Computed values

TaNbGa6(110) [#67], film thickness 11.5 Å by MACE-MPA-0 (machine-learned potential) → surface energy σ 1.17 J/m²
TiCd(100) [#129], film thickness 4.3 Å by PET-OMat-S (machine-learned potential) → surface energy σ 1.28 J/m²
Cu2GeSe3 (copper germanium selenide) [#9], (010)-oriented surface, film thickness 6.0 Å by r²SCAN+rVV10 (remark: doubtful: it includes the strain energy of another functional's geometry) → surface energy σ 0.50 J/m²
NaYBi(100) [#139], film thickness 7.2 Å by DFT-PBEsol → surface energy σ 0.67 J/m²
wurtzite gallium antimonide(11-20), film thickness 8.6 Å by PBEsol+D3 (remark: doubtful: it includes the strain energy of another functional's geometry) → surface energy σ 0.65 J/m²
InSbTe3(010) [#9], film thickness 8.2 Å by DFT-PBE → surface energy σ 0.10 J/m²
β-gallium(III) nitride(110), film thickness 7.9 Å by DFT-PBEsol → surface energy σ 1.96 J/m²
NbC (niobium monocarbide) [#216], (110)-oriented surface, film thickness 3.4 Å by DFT-PBE → surface energy σ 2.05 J/m²; vs observed: NbC (Fm-3m): mean surface energy = 2.35 J/m²
rutile vanadium dioxide(100) [#136], film thickness 4.5 Å by DFT-PBE (remark: doubtful: it includes the strain energy of another functional's geometry) → surface energy σ 0.73 J/m²
zincblende zinc sulphide(110) [#216], film thickness 11.6 Å by DFT-PBE → surface energy σ 0.42 J/m²
RuIr(11-20) [#166], film thickness 4.0 Å by PET-OMAD-S (machine-learned potential) → surface energy σ 3.25 J/m²
In4GaPAs4 [I-4m2], (100) surface, 8.4 Å film by AM05 → surface energy σ 0.54 J/m²